orthorhombic strontium zirconium oxide (No. 62), ε_biax = +1% in the (001) plane by PBEsol => frequency of the lowest Γ-point optical mode (negative values denote imaginary frequencies) 93.42 1/cm, average high-frequency dielectric constant 4.668, isotropically averaged refractive index n(λ → ∞) 2.161
Ag2CdSnBr6 (No. 146) by PET-MAD-S 1.6 (machine-learned potential) => frequency of the lowest Γ-point optical mode (negative values denote imaginary frequencies) 31.11 1/cm
Cu2CdI4 (No. 121) by PBEsol => frequency of the lowest Γ-point optical mode (negative values denote imaginary frequencies) 45.60 1/cm
ScAgSe2 (No. 156) by PET-OMat-S (machine-learned potential) => frequency of the lowest Γ-point optical mode (negative values denote imaginary frequencies) 48.90 1/cm